GGA-PBEsol run on Si2GeSn (space group Pmm2) finished: computed E_gap = 0.00 eV
GGA-PBEsol run on beta-silver orthovanadate finished: hole effective mass (harmonic mean over directions) = 1.414 mₑ
r²SCAN run on SnHfO4 (space group P-421m), uniaxially strained by +3% along [110] finished: average transverse strain = -0.402 %
MACE-MPA-0 (machine-learned potential) run on TaMoO4 (space group P21/c), +1.12% shear strain between [001] and [010] finished: strain energy per atom = 0.470 meV per atom, τ_shear = 1.180 GPa
GGA-PBEsol run on wurtzite gallium phosphide (space group P63mc), under biaxial strain of +1.5% in the (0001) plane (remark: doubtful) finished: ε_s = 12.6; vs experiment: unstrained GaP (cubic, F-43m): static permittivity 11.1
GGA-PBEsol run on Fe3Co2Pd (space group P4/mmm) finished: density = 9.167 g/cm^3, nearest-neighbor distance averaged over all atoms = 2.462 Å, lattice parameter along the a axis = 2.722 Å, unit-cell edge length c = 9.577 Å, mean distance d_avg of the 14 nearest atoms from the Pd site = 2.772 Å
HSE run on GaSc3O6 (space group R3), under biaxial strain of +1% in the (0001) plane finished: computed E_gap = 6.00 eV
PBE0@PBE run on SrSnSe2 (space group R-3m) finished: computed E_gap = 2.25 eV
GGA-PBE run on WMoTe2S2, nanosheet finished: lattice parameter along the a axis = 3.217 Å, cell length b = 6.294 Å, nearest-neighbor distance averaged over all atoms = 2.543 Å, vertical distance between the top and bottom atoms = 3.466 Å, shortest center-to-vertex distance in the S coordination polyhedron = 2.375 Å, largest S–ligand distance in the first coordination shell = 2.419 Å
TASK run on Hg2BeSTe2 (space group Imm2) finished: electron effective mass = 0.09 mₑ
GGA-PBEsol run on LaHfCoAu (space group Amm2) finished: volume per atom = 20.2 Å³ per atom
MACE-MPA-0+D3(BJ) (machine-learned potential) run on AlIn2GaO6 (space group R3) finished: volume per atom = 11.0 Å³ per atom
PW91 run on InGaAlN3 (space group P3m1) finished: formation energy per atom = -0.66 eV per atom
revPBE run on Co2AsSb (space group Cm) finished: DOS near E_F (about ±0.4 eV) = 0.655 states/eV per atom
PET-MAD-S 1.6 (machine-learned potential) run on CsRbSCl6 (space group P4/nmm) finished: volume per atom = 28.8 Å³ per atom
PBE0@PBE run on thallium hexachlorostannate (space group Fm-3m) finished: computed minimum direct band gap = 4.543 eV
LDA run on MgBi2SnO6 (space group Cm) finished: computed minimum direct band gap = 2.841 eV
MACE-MPA-0 (machine-learned potential) run on Sb4Si3O12 (space group I-43d) finished: bulk modulus B = 33 GPa
GGA-PBE run on Ga7N4As3 (space group R3m) finished: formation energy per atom = -0.07 eV per atom
PET-OMat-S (machine-learned potential) run on RuPd2NiSi4 (space group Pm) finished: volume per atom = 13.9 Å³ per atom
GGA-PBEsol run on Mn5CdSe (space group P4/mmm) finished: net magnetization = 0.00 μ_B/atom
rigid-ion Morse (force field) run on Zr2TiSiO8 (space group Cmmm), -2% uniaxial strain along [100] finished: strain energy per atom = 4.371 meV per atom, uniaxial stress (tension positive) = -6.417 GPa
PBE0 run on BSb (space group P63mc) finished: computed minimum direct band gap = 2.848 eV
GGA-PBE run on CdMnS2 (space group Cm), uniaxially strained by -1.2% along [100] finished: lattice parameter along the a axis = 6.884 Å, cell length b = 4.097 Å, unit-cell edge length c = 7.027 Å, density = 4.091 g/cm^3, nearest-neighbor distance averaged over all atoms = 2.433 Å, shortest center-to-vertex distance in the Cd coordination polyhedron = 2.535 Å
rev-vdW-DF2 run on PtPdSe4 (space group P21/c), +0.5% biaxial strain in the (001) plane finished: strain energy per atom = 0.371 meV per atom, ⟨σ_∥⟩ (tension positive) = 0.579 GPa
SevenNet-l3i5+D3(BJ) (machine-learned potential) run on SiCO4 (space group Cmmm) (remark: doubtful: it relaxed to a cell whose proportions differ from the given one's by over 8%) finished: arithmetic mean of the Voigt and Reuss shear moduli = 182.2 GPa, Hill-averaged Young's modulus = 502.5 GPa, ν_VRH = 0.379
PET-OMat-S (machine-learned potential) run on ZnCd3O4 (space group P-43m), +0.5% biaxial strain in the (111) plane finished: volume per atom = 15.8 Å³ per atom
GGA-PBEsol run on Tl2RbBiI6 (space group Fm-3m) finished: volume per atom = 50.8 Å³ per atom
vdW-DF-C09 run on SrAuAs (space group P63/mmc), +1.5% biaxial strain in the (10-10) plane (remark: without LO-TO splitting) finished: maximum zone-center phonon frequency (no LO-TO splitting) = 171 1/cm
GGA-PBE run on Fe2PtCo (space group Pmmm), in the unit cell of Fe2PtPd finished: DOS near E_F (about ±0.2 eV) = 1.058 states/eV per atom, mean Fermi speed = 2.969 10⁵ m/s, spin polarization P close to the Fermi level = -68.53 %, largest local magnetic moment (spin contribution) = 2.829 μ_B
GGA-PBE run on Al2PAs (space group R3m), under biaxial strain of +2.4% in the (0001) plane (remark: without LO-TO splitting) finished: maximum zone-center phonon frequency (no LO-TO splitting) = 402 1/cm
GGA-PBE run on GeSi2N4 (space group P21/m), +2.4% strain along the [001] axis, no transverse cell relaxation finished: hole effective mass (harmonic mean over directions) = 1.284 mₑ, uniaxial stress (tension positive) = 8.620 GPa